formula & space group & theory & remark & result \\
\hline
CsCl-type HgPr & - & r2SCAN meta-GGA & - & site moments without 4f moments (Pr) 0.23 μB \\
TbB$_4$ & P4/mbm & r2SCAN meta-GGA & - & electrons per atom (filled shells, Tb 5d) 1.9; band centre from the Fermi level (filled shells, Tb 5d) -4.08 eV; electrons per atom (filled shells, B 2p) 2.4; band centre from the Fermi level (filled shells, B 2p) -5.29 eV \\
CoMg$_4$Y & Pmma & r2SCAN meta-GGA & - & site moments (Y) -0.11 μB; site moments (Co) 1.41 μB \\
TcLa$_2$O$_5$ & I4/m & r2SCAN meta-GGA & - & hole mass (in the ab plane) 14 m_e; hole mass (along c) 1.8 m_e \\
GaZnIrCa & Cmc2$_1$ & r2SCAN meta-GGA & - & electrons per atom (filled shells, Ir 5d) 8.5; band centre from the Fermi level (filled shells, Ir 5d) -2.52 eV; electrons per atom (filled shells, Zn 3d) 10; band centre from the Fermi level (filled shells, Zn 3d) -7.27 eV; electrons per atom (filled shells, Ga 4s) 1.5; band centre from the Fermi level (filled shells, Ga 4s) -6.67 eV \\
AgNi(SO4)2 & C2/m & r2SCAN+U & - & distance to the next valence band of its spin 0.16 eV \\
V$_4$Y$_3$GdO$_{16}$ & C222 & r2SCAN meta-GGA & - & mean Bader charge (Gd) 2.25 e; mean Bader charge (Y) 2.32 e; mean Bader charge (V) 2.27 e; mean Bader charge (O) -1.14 e \\
Al$_7$Ga$_6$Y$_4$ & Im-3m & r2SCAN meta-GGA & - & electrons per atom (filled shells, Y 4d) 2.4; band centre from the Fermi level (filled shells, Y 4d) -2.57 eV; electrons per atom (filled shells, Ga 4s) 1.1; band centre from the Fermi level (filled shells, Ga 4s) -6.58 eV; electrons per atom (filled shells, Ga 4p) 2.2; band centre from the Fermi level (filled shells, Ga 4p) -3.27 eV \\
TbB$_2$C$_2$ & P4/mbm & r2SCAN meta-GGA & metallic, and in good metals electrons carry most of the heat & electronic thermal conductivity by Wiedemann Franz at 300 K 45 W/(m K); bulk over shear modulus 1.39; longitudinal sound speed 7.46 km/s; transverse sound speed 4.52 km/s; mean sound speed 4.99 km/s; Debye temperature 684 K; minimum lattice thermal conductivity 1.9 W/(m K) \\
V2Se3 & C2/m & HSE06 hybrid DFT & - & calculated least direct gap 0.35 eV \\
InRu$_5$Y$_2$Si$_2$ & P4/mbm & r2SCAN meta-GGA & - & mean Bader basin volume (Y) 13.9 Å³; mean Bader basin volume (Ru) 19.7 Å³; mean Bader basin volume (In) 17.2 Å³; mean Bader basin volume (Si) 10.5 Å³ \\
CoCr$_2$B$_2$ & Cmmm & r2SCAN meta-GGA & - & interband ε2 (0.5 eV) 34; interband ε2 (0.75 eV) 35; interband ε2 (1 eV) 36; interband ε2 (1.25 eV) 31; interband ε2 (1.5 eV) 26; interband ε2 (2 eV) 24 \\
Ru$_4$NiTi$_5$ & P4/mmm & r2SCAN meta-GGA & - & nearest neighbours (Ti–Ni) 2.61 Å; nearest neighbours (Ti–Ru) 2.64 Å \\
Rh2Ga3 & P-3m1 & r2SCAN meta-GGA & - & formation energy -0.58 eV per atom \\
C$_8$H$_6$Br$_2$I$_3$S$_6$ & Cmcm & r2SCAN+rVV10 & - & nearest neighbours (C–H) 1.09 Å; nearest neighbours (C–C) 1.35 Å; nearest neighbours (C–S) 1.72 Å; nearest neighbours (C–Br) 1.87 Å; nearest neighbours (I–I) 2.93 Å \\
MgIr & Cmmm & r2SCAN meta-GGA & - & colour CIELAB (L*) 79; colour CIELAB (a*) 1; colour CIELAB (b*) 3; colour CIELAB (C*) 3 \\
CsHoGeSe3 & P21/m & r2SCAN+rVV10 & - & distance to the next valence band 0.38 eV \\
PdMo$_2$Ti$_3$ & P4/mmm & r2SCAN meta-GGA & - & plasma frequency 4.65 eV; rms Fermi velocity 3.68 ×10⁵ m/s; resistivity times mean free path 9.04 ×10⁻¹⁶ Ω m²; lowest plasma frequency 3.73 eV; highest plasma frequency 5.04 eV; resistivity times mean free path along best axis 7.65 ×10⁻¹⁶ Ω m² \\
GaPtAgO$_4$ & Imma & r2SCAN meta-GGA & - & gap slope with pressure -1.3 meV/GPa; calculated gap slope with log volume 0.22 eV; calculated least direct gap slope with log volume -2.12 eV; hydrostatic bulk modulus 161 GPa \\
Al$_3$Ga$_2$Zn$_3$ & Immm & r2SCAN meta-GGA & - & nearest neighbours (Zn–Al) 2.74 Å; nearest neighbours (Zn–Zn) 2.76 Å; nearest neighbours (Ga–Al) 2.82 Å \\
Mn$_2$OF$_3$ & Cmcm & r2SCAN+U & - & energy above hull 33 meV/atom; density 4.24 g/cm³ \\
ZnBaCsBr$_5$ & C2/c & r2SCAN+rVV10 & - & electron mass (at 4° from the normal to the bc plane) 0.40 m_e; electron mass (along b) 0.42 m_e; electron mass (at 4° from c) 0.52 m_e \\
In$_3$Pd$_2$NiY$_3$ & P-62m & r2SCAN meta-GGA & - & resistivity times mean free path along worst axis 20.3 ×10⁻¹⁶ Ω m² \\
AlNbHf & Imma & r2SCAN meta-GGA & - & quadrupole coupling size (Nb) 95.2 MHz; highest NQR line (Nb) 15.9 MHz; field gradient Vzz (Al) 3.23 ×10²¹ V/m²; field gradient's asymmetry (Al) 0.85; quadrupole coupling size (Al) 11.5 MHz; highest NQR line (Al) 3.10 MHz \\
Y$_2$LaSi$_6$ & P6/mmm & r2SCAN meta-GGA & - & absorption of a small sphere in water (400 to 700 nm) 16 μm²/μm³; absorption of a small sphere in water (700 to 1350 nm) 3.6 μm²/μm³ \\
manganese indium chromium sulfide (MnInCr4S8) & F-43m, cubic & r2SCAN with spin–orbit coupling & - & orbital moments (spins along a, Mn) 0.003 μB; orbital moments (spins along a, Cr) -0.020 μB \\
MoZr & Imma & r2SCAN meta-GGA & - & unscreened plasma energy of free electrons 5.32 eV; least unscreened plasma energy over polarisations 4.42 eV; lowest plasmon 11.06 eV; sunlight absorbed by an opaque piece 38 %; daylight through a 10 nm film 17 %; width of hyperbolic range 0.00 eV \\
Rh$_2$Mg$_5$ & Ibam & r2SCAN meta-GGA & - & reflectance (450 nm) 55 %; reflectance (550 nm) 67 %; reflectance (633 nm) 68 %; reflectance (650 nm) 68 % \\
In$_2$PtPdSr & P4/nmm & r2SCAN meta-GGA & - & interband ε2 (3 eV) 6.7; interband ε2 (5 eV) 5.1 \\
cubic GeTe & Fm-3m & r2SCAN+rVV10 & - & band centre from the valence band top (filled shells, Te 5p) -3.28 eV \\
AlZn$_4$Ni$_{15}$ & P4/mmm & r2SCAN meta-GGA & - & electrons per atom (filled shells, Ni 3d) 8.9; band centre from the Fermi level (filled shells, Ni 3d) -1.90 eV; electrons per atom (filled shells, Zn 3d) 10; band centre from the Fermi level (filled shells, Zn 3d) -7.26 eV; electrons per atom (filled shells, Al 3p) 2.5; band centre from the Fermi level (filled shells, Al 3p) -4.31 eV \\
PuICl & C2/m & r2SCAN+rVV10 & - & net magnetic moment 2.00 μB per atom \\